Simulation summary

Q: What does r2SCAN meta-GGA give for the (0001) surface plane of Os (P6<sub>3</sub>/mmc) (slab thickness 17.3 Å, 1×1 surface unit cell, geometry optimized, interplanar distance at the cut 2.16 Å, uppermost Os atom)?
A: The outward displacement from the bulk site is -0.07 Å, the lateral displacement from the bulk site is 0.00 Å, the Bader charge is -0.08 e and the shortest Os-Os distance is 2.611 Å.

Task: estimate the DFT (PBEsol) result for the [010]-oriented step edge on the (100) face of Pt (Fm-3m) (stepped (401) face without reconstruction, monolayer steps, 7.8 Å terrace width, 11-coordinate Pt atom counting bonds up to 3.32 Å).
Answer: outward displacement from the bulk site (normal to the vicinal surface) 0.09 Å, mean change in its bond lengths from the bulk -0.1 % and centre of its occupied d states (relative to the Fermi level) -3.17 eV

Q: What does r2SCAN meta-GGA give for the (01-12) surface plane of WC (P-6m2) (WC-type, 16.1 Å thick, relaxed p(1×1) cell, d(cut) = 0.41 Å, C termination opposite W termination, C side, C at 0.55 Å below the surface-most atom) (remark: r2SCAN probably overstates the clean faces' magnetism)?
A: The outward displacement from the bulk site is 0.00 Å, the lateral displacement from the bulk site is 0.02 Å, the Bader charge is -1.47 e, the shortest C-W distance is 2.169 Å and the atomic magnetic moment is 0.01 μB.

Q: What does DFT (PBEsol) give for the A-B-A-B sequence of close-packed steps on the (0001)-oriented surface of Ru (P6<sub>3</sub>/mmc) (vicinal (0 1 -1 12) (terrace width 14.0 Å), single-layer steps of two alternating kinds, no reconstruction, Ru site with CN 11 (cutoff 3.15 Å))?
A: The outward displacement from the bulk site (normal to the vicinal surface) is 0.03 Å, the mean change in its bond lengths from the bulk is -0.2 % and the centre of its occupied d states (relative to the Fermi level) is -3.10 eV.

Q: What does DFT (PBEsol) give for the [11-2]-oriented open step edge on the (111) face of NiSi<sub>2</sub> (structure fluorite, unreconstructed, terrace termination whole Si-Ni-Si layer, step height one layer, vicinal plane (375), terrace width 9.5 Å, edge termination second in energy ranking in PBEsol at midway chemical potentials, minimum-coordination atom Si (5 neighbours), stoichiometric, Ni site with 5 neighbours inside 2.80 Å)?
A: The outward displacement from the bulk site (normal to the vicinal surface) is -0.20 Å, the mean change in its bond lengths from the bulk is -2.7 % and the centre of its occupied d states (relative to the Fermi level) is -2.49 eV.

Task: estimate the r2SCAN meta-GGA result for the (0001) surface plane of VSi<sub>2</sub> (P6<sub>2</sub>22) (C40 phase, 19.0 Å thick slab, relaxed (1×1) surface cell, cleaved across a 2.11 Å interlayer spacing, mixed V–Si termination on both faces, V atom 2.16 Å below the topmost atom) (remark: r2SCAN probably overstates the clean faces' magnetism).
Answer: outward displacement from the bulk site 0.00 Å, lateral displacement from the bulk site 0.00 Å, Bader charge 0.85 e, shortest V-Si distance 2.487 Å and atomic magnetic moment 0.15 μB

Q: What does r2SCAN meta-GGA give for the (101) surface plane of TiAl (P4/mmm) (L10, slab 15.6 Å, cell 1×1, relaxed, d = 1.42 Å at the cut, Ti,Al termination on both sides, Ti atom 1.43 Å below the outermost atom) (remark: r2SCAN probably overstates the clean faces' magnetism)?
A: The outward displacement from the bulk site is -0.02 Å, the lateral displacement from the bulk site is 0.07 Å, the Bader charge is 0.69 e, the shortest Ti-Ti distance is 2.747 Å and the atomic magnetic moment is 0.61 μB.

Task: estimate the DFT (PBEsol) result for a kink in the step along [011] on the (100) surface of Rh (Fm-3m) (unreconstructed, from the vicinal (29 -5 3) surface with kinks 10.7 Å apart and terraces 9.7 Å wide, mean over the Rh atoms with 10 neighbours within 3.20 Å).
Answer: outward displacement from the bulk site (normal to the vicinal surface) 0.04 Å, mean change in its bond lengths from the bulk -0.4 % and centre of its occupied d states (relative to the Fermi level) -2.75 eV

Task: estimate the r2SCAN meta-GGA result for the (11-20) surface plane of Ti<sub>2</sub>AlC (P6<sub>3</sub>/mmc) (MAX-phase structure, 12.2 Å slab, relaxed in the 1×1 cell, cut between atomic planes 1.53 Å apart, with Ti, Al and C outermost on both sides, for the C atom 1.44 Å below the outermost atom) (remark: may depend on the slab's thickness; r2SCAN probably overstates the clean faces' magnetism).
Answer: outward displacement from the bulk site 0.06 Å, lateral displacement from the bulk site 0.00 Å, Bader charge -2.08 e, shortest C-Ti distance 2.059 Å and atomic magnetic moment 0.02 μB

Task: estimate the DFT (PBEsol) result for a step kink (step edge ∥ [001]) on the (110) surface of Ta (Im-3m) (Ta atom with coordination number 9 (cutoff 3.41 Å) on the unreconstructed (10 5 -1) vicinal surface, kink spacing 8.2 Å, terrace width 7.0 Å).
Answer: outward displacement from the bulk site (normal to the vicinal surface) -0.16 Å, mean change in its bond lengths from the bulk -2.2 % and centre of its occupied d states (relative to the Fermi level) -1.58 eV